Cs4Rb2BiSb (P-6m2); HSE06; calculated smallest direct gap: 0.73 eV; calculated E_gap with SO coupling: 0.25 eV; calculated minimum vertical band gap in the presence of SOC: 0.34 eV